HSE06 on r2SCAN geometries run on SiC (carborundum) in P6_3mc, no. 186, substitutional Ta on the Si site at the C core of the basal 90° Shockley partial dislocation, 4H polytype, Burgers vector 1/3⟨1-100⟩, line along ⟨11-20⟩, glide plane (0001), core structure: glide set, with the double-period reconstruction, one defect per 12.3 Å of line (remark: the same calculation in r2SCAN missed its lab check in Si) finished: dislocation binding energy for a Fermi level 0.49 eV above the valence band maximum, positive if attractive = 0.89 eV, dislocation binding energy for a Fermi level 2.91 eV above the valence band maximum, positive if attractive = 3.19 eV
r²SCAN run on GaN (gallium mononitride) in P6_3mc, no. 186, oxygen on the nitrogen sublattice at a threading edge dislocation with b = 1/3⟨11-20⟩, Burgers vector 1/3⟨11-20⟩, line along [0001], glide plane (1-100), core structure: 8 ring, one defect per 10.4 Å of line (remark: this method missed its lab check in Si; the clean core has a lower form, which was corrected for) finished: dislocation binding energy for a Fermi level 0.5 eV above the valence band maximum, positive if attractive = 1.14 eV, dislocation binding energy for a Fermi level 2.03 eV above the valence band maximum, positive if attractive = 2.37 eV
RPBE on PBEsol geometries run on Pt in Fm-3m, Rh on Pt's site at the 1/2⟨110⟩ 60° dislocation, Burgers vector 1/2⟨110⟩, line along ⟨110⟩, glide plane (111), one defect per 8.3 Å of line (remark: the same calculation in r2SCAN missed its lab check in other metals; only the best place tried, as it's hardly bound or is repelled) finished: dislocation binding energy Eb (Eb > 0 means attraction) = 0.01 eV
r²SCAN run on Ge (germanium) in Fd-3m, no. 227, substitutional Mn on the Ge site at the 30° Shockley partial dislocation, Burgers vector 1/6⟨112⟩, line along ⟨110⟩, glide plane (111), core structure: glide set, with its core atoms paired along the line, one defect per 16.1 Å of line (remark: this method missed its lab check in Si) finished: dislocation binding energy for a Fermi level 0.09 eV above the valence band maximum, positive if attractive = 0.87 eV, dislocation binding energy for a Fermi level 0.23 eV above the valence band maximum, positive if attractive = 0.91 eV
HSE06 on r2SCAN geometries run on GaP (gallium monophosphide) in F-43m, no. 216, As replacing Ga at a full screw dislocation, Burgers vector 1/2⟨110⟩, line along ⟨110⟩, core structure: glide set, reconstructed with a double period, one defect per 15.4 Å of line (remark: the same calculation in r2SCAN missed its lab check in Si) finished: dislocation binding energy for a Fermi level 0.4 eV above the valence band maximum, positive if attractive = 1.51 eV, dislocation binding energy for a Fermi level 1.74 eV above the valence band maximum, positive if attractive = 2.30 eV
r²SCAN run on Si in Fd-3m, S on Si's site at the Frank partial of interstitial type, Burgers vector 1/3⟨111⟩, line along ⟨110⟩, fault plane (111), core structure: 5/7 ring, with every atom fourfold, one defect per 15.4 Å of line (remark: this method missed its lab check) finished: dislocation binding energy for a Fermi level 0.16 eV above the valence band maximum, positive if attractive = 1.42 eV, dislocation binding energy for a Fermi level 0.42 eV above the valence band maximum, positive if attractive = 1.55 eV
RPBE on PBEsol geometries run on Al (aluminium) in Fm-3m, no. 225, indium replacing aluminum at the 60-degree (1/2)⟨110⟩ dislocation, slip vector 1/2⟨110⟩ on (111), line sense along ⟨110⟩, one defect per 8.5 Å of dislocation length (remark: the same calculation in r2SCAN missed its lab check) finished: dislocation binding energy Eb (Eb > 0 means attraction) = 0.38 eV
r²SCAN run on GaAs (gallium monoarsenide) in F-43m, no. 216, Be_i at the As-terminated core of the 90° Shockley partial, Burgers vector 1/6⟨112⟩, line along ⟨110⟩, glide plane (111), core structure: glide set, with the double-period reconstruction, one defect per 16.0 Å of line (remark: this method missed its lab check in Si; includes the potential of a charged line, which depends on the cell) finished: binding energy to the dislocation (positive = attractive) for a mid-gap Fermi level, charge state -2 at the core and +2 in the bulk = 2.01 eV
RPBE on PBEsol geometries run on Ta (elemental tantalum) in Im-3m, no. 229, yttrium replacing tantalum at the pure screw (1/2)⟨111⟩ dislocation, 1/2⟨111⟩ dislocation, line along ⟨111⟩, one defect every 8.5 Å along the dislocation (remark: the same calculation in r2SCAN missed its lab check) finished: dislocation binding energy Eb (Eb > 0 means attraction) = 0.36 eV
r²SCAN run on AlAs (aluminium arsenide) in F-43m, no. 216, substitutional S on the As site at the As-core 30° Shockley partial, Burgers vector 1/6⟨112⟩, line along ⟨110⟩, glide plane (111), core structure: glide set, with its core atoms paired along the line, one defect per 16.1 Å of line (remark: this method missed its lab check in Si; includes the potential of a charged line, which depends on the cell) finished: dislocation binding energy for a Fermi level 0.69 eV above the valence band maximum, positive if attractive = 0.81 eV, dislocation binding energy for a Fermi level 1.05 eV above the valence band maximum, positive if attractive = 1.53 eV
r²SCAN run on BAs in F-43m, Ge on As's site at the As core of the 30° Shockley partial, Burgers vector 1/6⟨112⟩, line along ⟨110⟩, glide plane (111), core structure: glide set, with its core atoms paired along the line, one defect per 13.5 Å of line (remark: this method missed its lab check in Si; includes the potential of a charged line, which depends on the cell) finished: dislocation binding energy for a Fermi level 0.11 eV above the valence band maximum, positive if attractive = 0.75 eV, dislocation binding energy for a Fermi level 0.7 eV above the valence band maximum, positive if attractive = 0.75 eV
r²SCAN run on C in Fd-3m, O on C's site at the Lomer edge dislocation, Burgers vector 1/2⟨110⟩, line along ⟨110⟩, glide plane (001), core structure: 5/7 ring, one defect per 10.1 Å of line (remark: this method missed its lab check in Si; the crystal between the cell's cores is strongly sheared) finished: dislocation binding energy for a Fermi level 0.05 eV above the valence band maximum, positive if attractive = 3.11 eV, dislocation binding energy for a Fermi level 3.5 eV above the valence band maximum, positive if attractive = 5.08 eV
r²SCAN run on AlN (aluminium nitride) in P6_3mc, no. 186, tin on the aluminum sublattice at a threading mixed dislocation with b = 1/3⟨11-23⟩, b = 1/3⟨11-23⟩, line direction [0001], slip plane (1-100), lowest-energy core found, one defect every 10.0 Å along the line (remark: this method missed its lab check in Si; may not be converged with the cell's size) finished: binding energy to the dislocation (positive = attractive) for a mid-gap Fermi level, charge state -1 at the core and +1 in the bulk = 1.73 eV, dislocation binding energy of the defect with charge +1, positive if attractive = 1.09 eV, dislocation binding energy of the defect with charge 0, positive if attractive = 3.08 eV, dislocation binding energy of the defect with charge -1, positive if attractive = 4.66 eV
dielectric-dependent r2SCAN hybrid on r2SCAN geometries run on ZnO (zinc monoxide) in P6_3mc, no. 186, Na interstitial at the a+c mixed threading dislocation core, b = 1/3⟨11-23⟩, line direction [0001], slip plane (1-100), lowest-energy core found, one defect every 10.4 Å along the line (remark: the same calculation in r2SCAN missed its lab check in Si; may not be converged with the cell's size) finished: dislocation binding energy of the defect with charge +1, positive if attractive = 1.50 eV
RPBE on PBEsol geometries run on Mo (molybdenum) in Im-3m, no. 229, Sn_Mo at a ⟨100⟩-type edge dislocation, b = ⟨100⟩, line direction ⟨011⟩, slip plane (011), defect spacing of 8.9 Å along the line (remark: the same calculation in r2SCAN missed its lab check in other metals) finished: dislocation binding energy Eb (Eb > 0 means attraction) = 1.41 eV
dielectric-dependent r2SCAN hybrid on r2SCAN geometries run on InP (indium monophosphide) in F-43m, no. 216, P-core undissociated 60° dislocation with Cu on the In site,, Burgers vector 1/2⟨110⟩, line along ⟨110⟩, glide plane (111), core structure: glide set, with a 5/7 ring and a single period, one defect per 16.7 Å of line (remark: the same calculation in r2SCAN missed its lab check in Si; the core shifts or is rebuilt, so it depends on the defects' spacing; includes the potential of a charged line, which depends on the cell) finished: dislocation binding energy (positive = attractive), EF at 63% of the gap above the VBM, charge +2 at the core and -2 in the bulk = 1.13 eV